First-principles data

| formula | case | theory | remark | ΔG (700 K, 1 bar) [kJ/mol] |
|---|---|---|---|---|
| gas-phase reaction [Ca(Me-amd)2]2 → 2 Ca(Me-amd)2 | Me-amd: N,N'-dimethylacetamidinato | ωB97M-V//PBE0-D3(BJ) | not checked against measurements | 51 |